Task: estimate the PBE0-D3(BJ)//ωB97X-D3(BJ) result for the gas-phase dissociative ionization e⁻ + P(SiH3)3 → P(SiH3)2 + SiH3⁺ + 2 e⁻ (remark: not checked against measurements).
Answer: thermochemical onset at 0 K 11.31 eV

Q: What does ωB97M-V//ωB97X-D3(BJ) give for the gas-phase dissociative ionization e⁻ + As(NMe2)2 → As(NMe2) + NMe2⁺ + 2 e⁻ (remark: not checked against measurements; a ground state's spin is unsure; the ion is taken intact, though it has a lower isomer)?
A: The thermochemical onset at 0 K is 11.16 eV.

Task: estimate the PBE0-D3(BJ)//ωB97X-D3(BJ) result for the gas-phase electron–MoClBr collision process yielding the MoCl⁺ fragment ion, a neutral Br atom and 2 free electrons (remark: not checked against measurements).
Answer: thermochemical onset at 0 K 11.46 eV

Task: estimate the r2SCAN-D4//ωB97X-D3(BJ) result for the electron-induced loss of a singly charged fluorine cation from gas-phase MoF4Cl2 leaving neutral MoF3Cl2 and 2 free electrons (remark: not checked against measurements).
Answer: thermochemical onset at 0 K 21.21 eV

Task: estimate the r2SCAN-D4//ωB97X-D3(BJ) result for the gas-phase dissociative electron attachment e⁻ + As(tBu) → As + tBu⁻ (remark: not checked against measurements).
Answer: thermochemical onset at 0 K 2.18 eV

Task: estimate the ωB97M-V//ωB97X-D3(BJ) result for the gas-phase ion-pair formation e⁻ + AsH2(vinyl) → AsH(vinyl)⁺ + H⁻ + e⁻ (remark: not checked against measurements).
Answer: thermochemical onset at 0 K 10.26 eV

Q: What does r2SCAN-D4//ωB97X-D3(BJ) give for the gas-phase ion-pair formation e⁻ + GaMe(CF3) → Ga(CF3)⁺ + CH3⁻ + e⁻ (remark: not checked against measurements)?
A: The thermochemical onset at 0 K is 9.86 eV.

Task: estimate the B2GP-PLYP-D3(BJ)//ωB97X-D3(BJ) result for the gas-phase dissociative ionization e⁻ + CoClBr2 → CoClBr⁺ + Br + 2 e⁻ (remark: not checked against measurements).
Answer: thermochemical onset at 0 K 11.94 eV

Q: What does ωB97M-V//ωB97X-D3(BJ) give for the gas-phase dissociative electron attachment e⁻ + SnH2(AsH3) → SnH(AsH3) + H⁻ (remark: not checked against measurements)?
A: The thermochemical onset at 0 K is 1.94 eV.

Task: estimate the r2SCAN-D4//ωB97X-D3(BJ) result for the gas-phase dissociative ionization e⁻ + Se(SiMe3) → Se⁺ + SiMe3 + 2 e⁻ (remark: not checked against measurements).
Answer: thermochemical onset at 0 K 13.21 eV

Task: estimate the ωB97M-V//ωB97X-D3(BJ) result for the gas-phase dissociative ionization e⁻ + PH(iPr) → P(iPr) + H⁺ + 2 e⁻ (remark: not checked against measurements).
Answer: thermochemical onset at 0 K 16.72 eV

Task: estimate the B2GP-PLYP-D3(BJ)//ωB97X-D3(BJ) result for dissociative electron attachment to gas-phase Ni(CO)2(NH3) producing Ni(CO)2⁻ and NH3 (remark: not checked against measurements; the double hybrid and the other functionals disagree; spin-contaminated).
Answer: thermochemical onset at 0 K 2.52 eV